Task: estimate the rev-vdW-DF2 result for orthorhombic Os3O6Br5Cl in Fmm2.
Answer: mean atomic volume 20.6 A^3/atom

Q: What does EAM (force field) give for monoclinic Ni5Co2Ag4 intermetallic in Cm?
A: The mean atomic volume is 13.6 A^3/atom.